We ran PET-OMat-S (machine-learned potential) on a neutral C vacancy (site 1 of 2) in Ta6CoC3S6 [C2/m] (32-atom cell, from the pure elements) and found that its formation enthalpy is 1.4 eV.

When a neutral missing copper atom (site 3 of 3) in Ca2Cu4AlGe3 [P-4m2] (30-atom supercell, referenced to the pure elements) is calculated with SevenNet-0 (machine-learned potential), the formation enthalpy is 0.5 eV.

We ran HSE on a neutral missing niobium atom in NbW3 [Fm-3m] (supercell of 32 atoms, under tungsten-rich conditions) (remark: doubtful: it includes the strain energy of another functional's geometry) and found that its formation enthalpy is 4.7 eV.

We ran rev-vdW-DF2 on the neutral helium interstitial in ReO3-type AlF3 (supercell of 64 atoms, under aluminum-rich conditions) (remark: doubtful: it includes the strain energy of another functional's geometry) and found that its formation enthalpy is 0.2 eV.